DFT results

* nickel zirconium germanide (Ni2ZrGe2) (space group I4/mmm), substitutional Al impurity at the Ge site, substituted fraction x = 1/10: HSE12s density of states within about 0.4 eV of the Fermi level 0.408 states/eV per atom
* In3S4 (space group I41/amd), Sn substituting for In (6-fold site), 1 in 12: MS1 density of states within about 0.4 eV of the Fermi level 0.256 states/eV per atom
* TiCr2 intermetallic (space group Fd-3m): r2SCAN+rVV10 density of states within about 0.4 eV of the Fermi level 0.604 states/eV per atom
* orthorhombic MnAl6, substitutional Sb impurity at the Al site (site 1 of 3), substituted fraction x = 1/24: rMS-RPBEl density of states within about 0.4 eV of the Fermi level 0.292 states/eV per atom
* V6PtIn intermetallic (space group Pm-3): HSEsol density of states within about 0.4 eV of the Fermi level 0.721 states/eV per atom
* LaRuGeSi2 (space group I4mm): r2SCAN density of states within about 0.4 eV of the Fermi level 0.357 states/eV per atom
* TaCuZn2 intermetallic (space group P4mm), substitutional Hg impurity at the Zn site (next to 4 Ta and 8 Zn), substituted fraction x = 1/16: r2SCAN-L density of states within about 0.4 eV of the Fermi level 0.411 states/eV per atom
* cobalt palladium zinc oxide (CoPdZnO4) (space group Imma): r2SCAN density of states within about 0.4 eV of the Fermi level 0.337 states/eV per atom
* niobium sulfide (NbS) (space group P3m1): GFN1-xTB (tight binding) density of states within about 0.4 eV of the Fermi level 1.623 states/eV per atom
* Fe3Co4 intermetallic (space group R3m), neutral Co vacancy (next to 4 Co and 4 Fe), simulation box of 28 atoms: PBEsol density of states within about 0.4 eV of the Fermi level 1.032 states/eV per atom, spin polarisation near the Fermi level -60.62 %, net spin moment of the cell 56.52 μB, largest spin moment on one atom 2.682 μB
* MnFe4Co2 intermetallic (space group Fmm2): GAM density of states within about 0.4 eV of the Fermi level 0.941 states/eV per atom, spin polarisation near the Fermi level -14.51 %, largest spin moment on one atom 2.731 μB
* Ba2RhNi (space group R3m), neutral Ni-on-Rh antisite, 28-atom cell: r2SCAN+rVV10 density of states within about 0.4 eV of the Fermi level 0.712 states/eV per atom, spin polarisation near the Fermi level -3.87 %, net spin moment of the cell 4.808 μB, largest spin moment on one atom 0.109 μB
* Y2Pd3AgAl4 intermetallic (space group P-4m2), neutral Pd vacancy (4-fold site), simulation box of 30 atoms: PBEsol (remark: doubtful: it relaxed to a cell whose proportions differ from the given one's by over 8%) density of states within about 0.4 eV of the Fermi level 0.616 states/eV per atom
* Al5Si (space group P31m), Sb substituting for Si, 1 in 12: BEEF-vdW density of states within about 0.4 eV of the Fermi level 0.432 states/eV per atom
* ZrTi5C6 (space group P4/mmm), neutral C vacancy (site 3 of 4), 48-atom cell: r2SCAN density of states within about 0.4 eV of the Fermi level 0.167 states/eV per atom
* Ru3CoRh2Al6 (space group Cmmm): AM05 density of states within about 0.4 eV of the Fermi level 0.516 states/eV per atom, energy of mixing from RuCoAl2 and RuRhAl2 in the P4/mmm structure 7.373 meV/atom
* barium platinum copper antimonide (Ba2PtCuSb2) (space group P-6m2), neutral Sb vacancy (next to 3 Cu), simulation box of 24 atoms: PBEsol density of states within about 0.4 eV of the Fermi level 0.366 states/eV per atom
* CaLaPt4In2 intermetallic (space group P-6m2): vdW-DF3-opt2 density of states within about 0.4 eV of the Fermi level 0.433 states/eV per atom
* Cu2HgGeSe2Te2 (space group C2), substitutional Cl impurity at the Te site, substituted fraction x = 1/8: r2SCAN density of states within about 0.4 eV of the Fermi level 0.300 states/eV per atom
* alpha-Ti3C2Si: TM density of states within about 0.4 eV of the Fermi level 0.301 states/eV per atom
* ZrMo3S8 (space group P-6m2), Bi substituting for Mo (site 2 of 2), 1 in 9: r2SCAN+D3(BJ) density of states within about 0.4 eV of the Fermi level 0.229 states/eV per atom
* tantalum vanadium carbide (Ta4VC5) (space group I4/mmm), substitutional P impurity at the C site (next to 6 Ta), substituted fraction x = 1/25: HSE06 (remark: doubtful: the cells may differ in a second way, such as a distortion that only some of them made, so their differences needn't come from the stated change) density of states within about 0.4 eV of the Fermi level 0.306 states/eV per atom
* PtTeSe4 (space group C2/m), substitutional P impurity at the Se site (2-fold site), substituted fraction x = 1/24: optB88-vdW density of states within about 0.4 eV of the Fermi level 0.357 states/eV per atom
* scandium bismuth sulfide (Sc4BiS2) (space group P2_1/m), substitutional Pb impurity at the Bi site, substituted fraction x = 1/4: r2SCAN+SOC density of states within about 0.4 eV of the Fermi level 0.575 states/eV per atom
* HfMo3Se2Te6 (space group P3m1), substitutional Sb impurity at the Te site (site 6 of 6), substituted fraction x = 1/24: HSE06 density of states within about 0.4 eV of the Fermi level 0.153 states/eV per atom
* Co3CuAl4 intermetallic (space group P4/mmm), neutral Cu on the Al site (8-fold site), simulation box of 32 atoms: WC density of states within about 0.4 eV of the Fermi level 0.451 states/eV per atom
* SrCa2LaIr (space group P2/m), Rh substituting for Ir, 1 in 6: HSEsol density of states within about 0.4 eV of the Fermi level 0.621 states/eV per atom
* cesium copper fluoride (CsCuF3) (space group I4/mcm): WC density of states within about 0.4 eV of the Fermi level 0.217 states/eV per atom
* BaAg6P2 (space group P4/mmm): vdW-DF2 density of states within about 0.4 eV of the Fermi level 0.257 states/eV per atom
* platinum telluride (PtTe) (space group R-3m), substitutional Ir impurity at the Pt site, substituted fraction x = 1/14: rVV10 density of states within about 0.4 eV of the Fermi level 0.520 states/eV per atom
* TaW2 intermetallic (space group I4/mmm): r2SCAN density of states within about 0.4 eV of the Fermi level 0.428 states/eV per atom
* platinum germanide (Pt5Ge) (space group C2/m): PBEsol density of states within about 0.4 eV of the Fermi level 0.798 states/eV per atom